First-principles data

crystal	symmetry	system	functional	result
lithium nitrate	R-3c, #167	+1.5% strain applied along the [11-20] axis	DFT (PBEsol)	total energy per atom referenced to zero strain 0.367 meV per atom; uniaxial tensile stress (negative in compression) 1.292 GPa
Sr4CuCoN4	C2/m	+0.5% biaxial strain in the (001) plane	RPBE	total energy per atom referenced to zero strain 0.378 meV per atom; mean in-plane stress (negative in compression) 0.622 GPa
GaAlP2	R3m, #160	-3% strain applied along the [1-100] axis	GFN1-xTB (tight binding)	total energy per atom referenced to zero strain 6.434 meV per atom; uniaxial tensile stress (negative in compression) -3.126 GPa
Ni2AuSn	Cmcm, #63	ε = +2.4% along [100], all other strain components zero	PET-MAD-S 1.6 (machine-learned potential)	total energy per atom referenced to zero strain 3.669 meV per atom; uniaxial tensile stress (negative in compression) 3.270 GPa